Calculated properties

When Ca<sub>Al</sub>-Li<sub>Al</sub> in wurtzite aluminum nitride (space group P6<sub>3</sub>mc) (charge -2, spin 1/2, about Cs symmetry, nucleus: N with 2 Al at 1.83 Å, 1 Li at 2.07 Å and 1 Ca at 2.16 Å, with the most spin) is calculated with r2SCAN on HSE06 geometries, the C<sub>Q</sub>(¹⁴N) is 5.56 MHz and the atomic spin population (Voronoi partitioning) is 0.743 electrons. When the point defect Pt<sub>i</sub> in wurtzite gallium nitride (charge +3, spin 1/2, about C1 symmetry, nucleus: N with 4 Ga at 1.98 to 2.03 Å and 1 Pt at 2.37 Å, 2.37 Å from the atom with the most spin) is calculated with r2SCAN on HSE06 geometries (remark: this charge is never the stable one), the C<sub>Q</sub>(¹⁴N) is 1.06 MHz and the atomic spin population (Voronoi partitioning) is 0.158 electrons.